Simulation summary

| Compound | Case | Theory | Remark | Adsorption energy E_ads (negative = exothermic) [eV] |
|---|---|---|---|---|
| HCHO adsorbed on Si(100)-(2×1), with one H on each dimer atom | coverage 0.85 per nm², intact | r2SCAN+rVV10 | not checked against measurements; at best metastable, as a reacted form is lower in r2SCAN+rVV10 | -0.25 |